formula & symmetry & system & functional & remark & result \\
\hline
NiSc$_5$Mg$_4$ & P4/mmm & - & MS-B86bl & doubtful: a missing or small moment may come from starting with too little spin, or none & maximum local spin moment 0.012 Bohr magnetons \\
Zn$_4$Cr & - & film, in (110) orientation,, roughly 13 Å in thickness, a {210} face of the cubic parent, outermost zinc substituted with copper & DFT-PBEsol & doubtful: the result may have an error that comes from the set-up or the analysis & maximum local spin moment 3.265 Bohr magnetons \\
MgMnHfSe4 & Imma & - & BEEF-vdW & - & maximum local spin moment 4.226 Bohr magnetons \\
EuBaH$_2$Cl$_2$ & Imma & - & DFT-HSE06 & - & maximum local spin moment 6.864 Bohr magnetons; enthalpy of mixing ΔH$_{mix}$ from the P4/nmm end members EuHCl and BaHCl 14.31 meV atom⁻¹ \\
TlCrO2Cl2 & Pmm2 & - & rVV10 & - & maximum local spin moment 2.523 Bohr magnetons \\
CuMn5S8 & F-43m & neutral Cu interstitial, 28-atom cell & HISS & - & maximum local spin moment 4.029 Bohr magnetons \\
Sn$_6$SiO$_8$ & F$\bar{4}$3m & Bi incorporated on the Si sublattice ($\mathrm{Bi_{Si}}$), sublattice concentration 1/4 & DFT-r2SCAN & - & maximum local spin moment 0.014 Bohr magnetons \\
AlNaPH & P6$_3$mc & neutral P vacancy ($\mathrm{V_{P}}$), 72 atoms/cell & DFT-HSE06 & - & maximum local spin moment 0.060 Bohr magnetons \\
Li2TlMnBr6 & P-1 & - & HSEsol & - & maximum local spin moment 4.062 Bohr magnetons \\
NiK$_2$Br$_5$ & P4/mmm & - & HISS & doubtful & maximum local spin moment 1.352 Bohr magnetons \\
β-V2O5 & P21/m & Ir substituting for V (4-fold site), 1 in 8 & r²SCAN+D3(BJ) & doubtful & maximum local spin moment 0.777 Bohr magnetons \\
MnSr$_2$O$_3$Cl & P4/nmm & (100) surface, 7.7 Å thick film & DFT-PBEsol & - & maximum local spin moment 3.227 Bohr magnetons \\
CdI2-type CoBr$_2$ & - & 2D sheet, number of layers: 2 & mTASK & - & maximum local spin moment 2.733 Bohr magnetons \\
CuCs$_3$F$_6$ & P$\bar{1}$ & - & PBEsol+U+D3(BJ) & - & maximum local spin moment 1.105 Bohr magnetons \\
CuPdMgO$_4$ & Imma & - & DFT-PBEsol & - & maximum local spin moment 0.589 Bohr magnetons \\
Ga$_4$Eu & I4/mmm & (100) surface, 6.5 Å thick film & DFT-r2SCAN & - & maximum local spin moment 6.940 Bohr magnetons \\
V$_2$ZnMgO$_6$ & Amm2 & - & DFT-HSE06 & - & maximum local spin moment 0.715 Bohr magnetons \\
CuSiO3 & Pmma & - & r²SCAN+D3(BJ) & not the ground state & maximum local spin moment 0.722 Bohr magnetons \\
MnCaSrSe$_3$ & Cmcm & - & TASK & not the ground state & maximum local spin moment 4.373 Bohr magnetons \\
FeIr4ZnGa2 & P4/mmm & - & DFT-PBEsol & - & maximum local spin moment 3.186 Bohr magnetons \\
AlNiPt$_2$Co$_2$ & P4mm & (110) surface, 7.6 Å thick film & DFT-r2SCAN & - & maximum local spin moment 2.287 Bohr magnetons \\
NaCa3RuO6 & R-3c & - & DFT-r2SCAN & not the ground state & maximum local spin moment 1.755 Bohr magnetons \\
MnCaF$_6$ & C2/m & (010) surface, 14.3 Å thick film & TM & - & maximum local spin moment 2.669 Bohr magnetons \\
MgVI4 & P2/m & sheet, 2 layers & HISS & - & maximum local spin moment 2.836 Bohr magnetons \\
CrTl$_2$AgCl$_6$ & C2/m & (010) surface, 13.8 Å thick film & DFT-HSE06 & - & maximum local spin moment 2.852 Bohr magnetons \\
CrLaS$_3$ & Pnma & (010) surface, 7.5 Å thick film & DFT-PBEsol & - & maximum local spin moment 2.665 Bohr magnetons \\
CrLiCs$_2$I$_6$ & P$\bar{3}$m1 & - & DFT-r2SCAN & - & maximum local spin moment 3.196 Bohr magnetons \\
MnHfO$_4$ & P2/c & - & r²SCAN+rVV10 & not the ground state & maximum local spin moment 2.566 Bohr magnetons \\
AgCrTiS4 & P2 & - & DFT-PBEsol & doubtful: the moment doesn't fit the electron count, so bands are partly filled on this k-mesh & maximum local spin moment 2.549 Bohr magnetons \\
SnNiNa$_2$O$_4$ & P2/m & - & DFT-r2SCAN & - & maximum local spin moment 1.649 Bohr magnetons \\
CuSr$_2$O$_2$Cl & R$\bar{3}$m & S incorporated on the Cl sublattice ($\mathrm{S_{Cl}}$), sublattice concentration 1/4 & DFT-r2SCAN & doubtful: the run may have ended in a false, metastable or unconverged electronic or spin state & maximum local spin moment 0.196 Bohr magnetons \\
CuRuBr6 & C2/m & sheet, 2 layers & HSE06+D3(BJ) & - & maximum local spin moment 1.433 Bohr magnetons \\